Calculations on amorphous Ti37Hf32Al31 oxide with r2SCAN+rVV10 (remark: a learned potential made the glass) yield a κ$_{min}$ (Cahill-Pohl, 300 K) of 1.1 W/m-K, a high-temperature minimum thermal conductivity (Cahill model) of 1.3 W/m-K, a longitudinal wave velocity of 5.82 km s⁻¹ and a transverse sound velocity v$_t$ of 2.99 km s⁻¹.

With r2SCAN+rVV10, we obtain for amorphous zirconium strontium aluminum lanthanum oxynitride (Sr/(Zr+Sr+Al+La) = 0.33, Al/(Zr+Sr+Al+La) = 0.17, La/(Zr+Sr+Al+La) = 0.05, N/(N+O) = 0.38) (remark: a learned potential made the glass) a κ$_{min}$ (Cahill-Pohl, 300 K) of 0.86 W/m-K, a high-temperature minimum thermal conductivity (Cahill model) of 0.96 W/m-K, a longitudinal wave velocity of 5.24 km s⁻¹ and a transverse sound velocity v$_t$ of 2.72 km s⁻¹.